DFT results

GGA-PBEsol predicts that the (110) surface of AlCuPtTi (F-43m) (8.6 Å slab) has a DOS within ~0.2 eV of E<sub>F</sub> of 0.614 states/eV per atom.
HSE06+D3 predicts that a two-dimensional crystal of TeSe<sub>2</sub> (C2/m) (1-layer slab) has a calculated E<sub>g</sub> of 2.06 eV.